Within linear response in PBEsol, CaTaN2 in R-3m, rhombohedral is found to have an electron-phonon interaction constant λ of 0.88.

GeNF in Pca2_1, orthorhombic was studied in r2SCAN+D4, where its volume equals 12.6 Å³ per atom.

In experiments on HfSiSe (P4/nmm), the density is 8.65 g/cm³ (tetragonal, X-ray density). HfSiSe in P4/nmm, tetragonal was studied in rev-vdW-DF2, where its density equals 8.77 g/cc, its decomposition energy (negative if stable) equals -77 meV per atom and its N(E_F) equals 0.12 per eV per atom.

Within r²SCAN, calcite-type ZnCO3 is found to have an electronic contribution to the dielectric constant from r2SCAN of 3.21.

Within PBEsol, rock-salt ScS in Fm-3m, cubic is found to have a minimum eigenvalue of the electron-phonon resistivity tensor ρ_e-ph at 300 K of 25.60 μΩ·cm, a ρ_max/ρ_min over crystal directions of 1.00, a phonon-limited electrical resistivity at 77 K from the Ziman formula of 3.96 μΩ·cm, a relative temperature coefficient of the electron-phonon resistivity, d(ln ρ)/dT, at 300 K of 0.36 % per K, a Drude relaxation time at 300 K of 4.1 fs and a PBEsol plasma energy of 6.81 eV.

Within PBEsol, Nb4CuGeH2 in I422, tetragonal is found to have a density of 8.32 g/cc and a N(E_F) of 0.53 per eV per atom.

Dy3CuSiSe7 in P63 was studied in r2SCAN+rVV10, where its enthalpy of formation equals -1.56 eV/atom.

Measurements on HgCl2 (Pnma) find a formation enthalpy of -224.3 kJ/mol (orthorhombic). HgCl2 in Pnma, orthorhombic was studied in r²SCAN, where its enthalpy of formation equals -0.80 eV/atom.